Computed values

Crystal  Space group  Case  Method  Remark  Result
an isolated pair of neutral Cd and Ir atoms  -  lowest electronic state found, relative to the separate atoms  scalar-relativistic LDA  not checked against measurements  interaction energy at a separation of 0.4 Å 8160.0 eV; interaction energy at a separation of 0.45 Å 5652.8 eV; interaction energy at a separation of 0.5 Å 4036.2 eV; interaction energy at a separation of 0.6 Å 2207.8 eV; interaction energy at a separation of 0.7 Å 1263.5 eV; interaction energy at a separation of 0.8 Å 738.0 eV
the reaction SiO* → O* + Si* on W(110)  -  -  RPBE//rev-vdW-DF2  not checked against measurements  energy of reaction with all species adsorbed separately -1.05 eV
amorphous indium gallium zinc oxide with an atomic ratio of In:Ga:Zn = 4:2:3  -  In atom (bonded to 5 O; 3.23 Å from the defect) at an O vacancy holding one H (charge +1; as H on metal; the missing O was bonded to 1 In, 1 Ga and 1 Zn; nearest metals Ga at 1.8 Å, In at 2.1 Å, Zn at 2.4 Å, In at 3.2 Å and Zn at 3.3 Å)  r2SCAN  not checked against measurements; a learned potential made the glass; without the cell's charged background, about 0.2 eV higher per unit of positive charge; with the core hole its sign may differ  initial-state In 1s core-level binding energy shift relative to the In average in the defect-free film 0.26 eV; defect-induced initial-state shift in the In 1s binding energy of the same atom 0.01 eV
Ru(0001) with no preadsorbed species  -  band of the torsion of CH3 bonded to N (the lower in wavenumber of 2 such; 4 modes per cell) at the reacting site after the step Hf(NMe2)4 → Hf(NMe2)3* + NMe2*, 1.0 nm² surface cell  r2SCAN+rVV10  the product may have lower forms  portion of the band attributable to the stated motion 65 %
amorphous In-Zn oxide (In:Zn = 1:1)  -  O atom (bonded to 3 In and 1 Zn at 1.89 to 2.39 Å), defect-free, quenched sample 4  HSE06 on r2SCAN geometries  such values missed their lab check; a learned potential made the glass  ¹⁷O quadrupolar coupling constant C_Q 2.51 MHz
amorphous Si3N4 with 4.3 NH2 and 4.3 NH per nm²  -  bis(cyclopentadienyl)dimethylhafnium adsorbed, 1.16 nm² cell, gas at 10 Pa  transition-state theory on rev-vdW-DF2//r2SCAN+rVV10  not checked against measurements; one patch of a glass that a learned potential made; the slab has a lower form  log10 θeq of the intact molecule at 250 °C, neglecting reactions -7.6
Pt (111), bare  -  reaction Hf(NMe2)4 → C8H23HfN4* + H* (by C-H scission; Hf(NMe2)4 = tetrakis(dimethylamido)hafnium) at a full inhibitor layer of butanethiol (bound by BuSH → C4H9S* + ½ H2; 5.4 per nm²), surface cell area 1.67 nm²  rev-vdW-DF2//r2SCAN+rVV10  not checked against measurements; a product has no bond to the surface, and might desorb; a surface atom is drawn up, over an unknown barrier  reaction energy with the products still adsorbed, referenced to the separated reactants 1.46 eV
B1 MgO  -  Fe substitutional on Mg (Fe_Mg), ground-state configuration in each charge state  HSE06  the supercell may bias an open shell's anisotropy; not checked against measurements  lowest eigenvalue of the elastic dipole tensor in charge state 0 (positive for lattice expansion) 0.6 eV; median of the three elastic dipole tensor eigenvalues for the defect with charge 0 (positive when the crystal tends to expand) 2.7 eV; highest principal component of the elastic dipole tensor, P_max (charge state 0, positive for expansion of the host) 2.7 eV
B4 ZnO  -  H interstitial defect complexed with a Zn vacancy (Hᵢ–V_Zn), charge 0, spin 1/2, about C1 symmetry, nucleus: Zn with 4 O at 1.94 to 2.00 Å, 2.0 Å from the atom with the most spin, the higher in isotropic coupling's size of 2 such  PBEsol on HSE06 geometries  -  quadrupole coupling constant of ⁶⁷Zn 11.2 MHz; site spin magnetisation (Voronoi-cell integration) 0.014 electrons
amorphous Ga-Zn-O with Ga:Zn = 1:5  -  O atom (of a hydroxyl; neighbours Zn at 1.92 Å (which has 4 O), Zn at 2.07 Å (4 O), Zn at 2.09 Å (4 O); H at 0.997 Å; 1.0 Å from the defect) at interstitial H (charge +1; as a hydroxyl; nearest metals Zn at 2.3 Å, Zn at 2.4 Å, Zn at 2.5 Å, Zn at 2.7 Å and Zn at 3.0 Å)  HSE06 on r2SCAN geometries  such values missed their lab check; a learned potential made the glass  ¹⁷O quadrupolar coupling constant C_Q -4.38 MHz; EFG tensor asymmetry 0.75
Gd-doped wurtzite GaN with Gd on 8.33% of cation sites  -  (0001) thin film under +2% biaxial strain, one quasirandom Ga₄₄Gd₄N₄₈ supercell  r2SCAN+rVV10  -  effective coordination number of Ga 4.0; average first-shell bond length of Ga 1.971 Å; effective coordination number of Gd 4.1; average first-shell bond length of Gd 2.254 Å; effective coordination number of N 3.8; average first-shell bond length of N 1.979 Å
amorphous Al2O3 with 7.2 OH per nm²  -  reaction O-H* + MoCl5 → O-MoCl4* + HCl at a full inhibitor layer of (dimethylamino)trimethylsilane (bound by SiMe3(NMe2) + H* → SiC3H9* + C2H7N; 2.7 per nm²), 1.11 nm² cell, gas at 10 Pa  transition-state theory on HSE06-D3(BJ)//r2SCAN+rVV10  not checked against measurements; one patch of a glass that a learned potential made; the slab has a lower form; with estimated vibrations  Arrhenius activation energy of the reaction from the adsorbed state at 400 °C 1.07 eV; log10 of the forward rate constant from the adsorbed state (s⁻¹) at 400 °C 3.7; log10(k_rev/s⁻¹) at 400 °C 11.7; base-10 logarithm of the reactive sticking coefficient, 400 °C -7.7
the third transition state in the aqueous cleavage of the Ge-O bond of Ge(OH)3-OSiH3 (a cluster model of SiGe's oxide) by HF2⁻ with NH4⁺  -  3 further explicit waters, etchant at 1 mol/L, its parts already together, associative path; at this point: Ge-O breaks  ωB97M-V/SMD//B3LYP-D4  the vibrations don't confirm a saddle  Wiberg bond order between the central Ge and the leaving O 0.07; charge of the central Ge in Knizia's intrinsic atomic orbital scheme 1.82 e; IAO charge q(O) of the leaving atom -0.91 e
Al substituting for Hf paired with an O vacancy at the 180° domain wall on (010) in polar orthorhombic (Pca2₁) Hf₀.₅Zr₀.₅O₂  -  unchanged tetragonal pattern, no offset of the polar layers, alternating (001) cation layers, defect complex of charge +1 at (0, 0, 0) and (-0.25, -0.25, 0.25) in the nonpolar parent's unit cell, 3-coordinated O site, one complex per 53 Å² of domain wall  PBEsol on r2SCAN+rVV10 geometries  not checked against measurements; the wall slides freely from some places; uncorrected for its images' field, which can attract the wall  binding energy of the defect to the domain wall, positive for attraction 1.086 eV
amorphous Ga2O3  -  O atom (bonded to 3 Ga; 2.55 Å from the defect) at an O vacancy holding one H (charge -1; as H on metal; the missing O was bonded to 3 Ga; nearest metals Ga at 1.8 Å, Ga at 1.9 Å, Ga at 2.4 Å, Ga at 3.3 Å and Ga at 3.6 Å)  r2SCAN  such values missed their lab check; a learned potential made the glass; metals trap two of the electrons, and in HSE06 such forms are almost never as stable as charge +1  ¹⁷O quadrupolar coupling constant C_Q 4.38 MHz; EFG tensor asymmetry 0.12
hydroxylated monoclinic HfO₂ (1̄11) facet with 2.3 terminal OH and 2.3 μ-OH groups per nm²  -  surface Hf atom (bonded to 7 O, and to F of the adsorbate; 1.9 Å below the adsorbate-free surface's top heavy atom) beside intact adsorbed WF6, adsorbate coverage of 0.76 per nm²  PBEsol ΔSCF on r2SCAN+rVV10 geometries  its lab check passed, but had no case like this; its calibration, in a metal, may not carry over; less sure for a transition metal in a compound  Hf 4f7/2 core-level binding energy (CLBE, from the surface's pre-adsorption vacuum level, aligned to one measured peak) 21.35 eV
SiO₂ on polar GaN surfaces  -  Ga atom (bonded to 4 N at 1.84 to 1.97 Å; 1.8 Å from the defect's centre; 1.5 Å into the GaN from the interface at the N face (000-1) of GaN) at an N dangling bond (backed by three Ga) (charge -1; 1.0 Å into the GaN from the interface at the N face (000-1) of GaN) in a stack  HSE06  one small model of the interface  IAO atomic charge of gallium in the electronic ground state 0.85 e
rutile TiO2 with 1 Er for Ti and 1 F for O in 8 formula units  -  lowest arrangement found, stress-free, space group Cm, the ideal rutile cell's axes a ≤ b, single domain at 0 K and fixed strain  PBEsol  the same calculation in r2SCAN+rVV10 missed its lab check; undoped rutile TiO2 comes out much too soft  εr along b between E = −1 and +1 MV/cm 74.5; induced polarisation along the b axis at 1 MV/cm, in the stiffer sense 6.40 μC cm⁻²; stored energy density U under an electric field of 1 MV/cm in the less polarizable sense along b 3.15 J/cm³; P_ind along b at 1 MV/cm (softer field polarity) 6.61 μC cm⁻²; stored energy density U under an electric field of 1 MV/cm in the more polarizable sense along b 3.29 J/cm³
PF₂* → PF* + F* on Al/Co-terminated CoAl(110)  -  -  r2SCAN+rVV10//rev-vdW-DF2  the same calculation in rev-vdW-DF2 missed its lab check; the slab's lower magnetic state isn't used  forward barrier Ea,fwd, referenced to the adsorbed reactant 0.30 eV
the aqueous cleavage of the Ge-Si bond of GeH3-SiH3 (a cluster model of SiGe) by F⁻  -  3 further explicit waters, etchant at 1 mol/L, direct path with no adduct  ωB97M-V/SMD//B3LYP-D4  this method missed its lab check; the change with temperature is unreliable; ωB97M-V's barriers for Ge and SiGe are far above those from measured etch rates  ΔG‡(80 °C, largest rise from reactants or any earlier minimum) 171.9 kJ/mol; lg(k/s⁻¹) per bond from Eyring theory at 80 °C and c(etchant) = 1 mol/L -12.6
a 2-atom W cluster on Si(111), with one CH3 on each top Si atom  -  lowest form found, unreacted with the surface  PBEsol  the same calculation in r2SCAN+rVV10 missed its lab check  per-atom energy with the bulk metal as zero 6.09 eV; average binding energy per atom of the supported cluster, free-atom reference (positive = bound) 3.05 eV
process that consumes MoI₄(g) and 2 H₂(g) and evolves 4 HI(g) per atom of solid molybdenum deposited  -  -  CCSD(T) with measured sublimation enthalpies  -  reaction enthalpy at 298 K 0.05 eV
Au  Fm3̄m  freestanding 0.56-nm-diameter nanowire oriented along the [111] direction, 10-atom repeat unit  PBEsol on rescaled r2SCAN geometries  not checked against measurements; partly reconstructed from the ideal cut  formation energy per atom relative to the parent bulk crystal at 0 K 1.000 eV/atom; energy relative to bulk, normalised to the nominal surface area (T = 0 K) 1.30 J/m^2
gaseous AuBr3  -  name: gold tribromide  ωB97X-D3(BJ)  -  Hirshfeld atomic charge of Au 0.46 e; lowest Br Hirshfeld atomic charge -0.21 e; max. Hirshfeld charge on one Br atom -0.04 e
cyclo[C(CCH)CCHCHCH]* → cyclo[C(CC)CCHCHCH]* + H* on Al/Ir-terminated IrAl(110)  -  -  r2SCAN+rVV10//rev-vdW-DF2  the same calculation in rev-vdW-DF2 missed its lab check  forward barrier Ea,fwd, referenced to the adsorbed reactant 1.37 eV
the gas-phase reaction MoOF4 + cyclo[CH2SiH2CH2SiH2] → MoO(CH2SiH2CH2SiH2F)F3  -  second reactant: a molecular model of a carbosilane ring of two Si; surface modeled: a low-k organosilicate  transition-state theory with Eckart tunneling on ωB97M-V//ωB97X-D3(BJ) (ωB97X-V for some structures)  not checked against measurements  log10 rate constant (cm3 molecule-1 s-1, 100 °C, high-P limit) -26.9; log10 rate constant (cm3 molecule-1 s-1, 200 °C, high-P limit) -24.2; log10 rate constant (cm3 molecule-1 s-1, 300 °C, high-P limit) -22.5; log10 rate constant (cm3 molecule-1 s-1, 400 °C, high-P limit) -21.2
a-InGaZnO₄ (6.9 OH/nm²)  -  Si atom (in Cl3Si; bonded to 3 Cl, and to O of the surface) of reacted SiCl4 (split into Cl3Si (on O) and Cl (on Ga)), adsorbate coverage of 0.86 per nm²  PBEsol ΔSCF on r2SCAN+rVV10 geometries  its lab check passed, but had no case like this; one small patch, and a learned potential made the glass; the surface is metastable, as it has a lower form; other products may be lower  Si 2p3/2 core-level binding energy (CLBE, from the surface's pre-adsorption vacuum level, aligned to one measured peak) 108.05 eV
yttrium and hydrogen co-doped monoclinic Hf₀.₅Zr₀.₅O₂ (P21/c) with cation-site and anion-site dopant fractions of 3.12% and 1.56% respectively  -  zero stress, one Zr₁₆Hf₁₅YO₆₃H special quasirandom structure (SQS)  r2SCAN+rVV10  -  mean qB(Y) 2.22 e; mean qB(Hf) 2.72 e; mean qB(Zr) 2.68 e; mean qB(O) -1.35 e; mean qB(H) -0.64 e
amorphous indium gallium zinc oxide with an atomic ratio of In:Ga:Zn = 1:1:4  -  mean spectrum of 8 random O atoms, quenched structure 4, no defects, broadening of 1 eV, energy axis shifted so the ZnO peak matches experiment  r2SCAN with half a core hole  such values missed their lab check; a learned potential made the glass  onset energy of the oxygen K-edge NEXAFS spectrum at the 0.25 Mb level 531.67 eV; normalized first moment of the O K-edge XAS spectrum over 528–548 eV 538.67 eV; energy of the absorption maximum in the single-peaked O K-edge spectrum 537.0 eV
the gas-phase reaction Mg(acac)2(NCMe) → Mg(acac)2 + MeCN  -  NCMe: acetonitrile, acac: acetylacetonato  a collision-limit estimate on r2SCAN-D4//PBE0-D3(BJ)  not checked against measurements  common logarithm of an upper bound on the high-pressure-limit rate constant in s⁻¹ at 200 °C 12.7
breakup of surface-bound SiH₂I₂ into surface-bound SiH₂I and I fragments on (021)-oriented, Si-terminated C49 TiSi₂ (crystal axes chosen so that a < c < b)  -  -  harmonic transition-state theory on RPBE//rev-vdW-DF2  it probably has a faster way to split; the saddle is mainly another motion than the bond's breaking; further bonds break past the saddle  base-10 logarithm of the per-site reverse rate constant in s⁻¹ at 300 °C and unit coverages 0.2; log10 of the probability of reaction per surface impingement from the gas at 300 °C -9.3
bare rutile GeO₂(110) slab  -  etch step HCl(g) → Cl (on 1 Ge) + H (on 1 O) (HCl splitting its H-Cl bond, starting over Ge and O), cell area 1.07 nm²  r2SCAN+rVV10  sensitive to the slab's thickness  ZPE correction to the reaction energy (separated reactants → product) 0.16 eV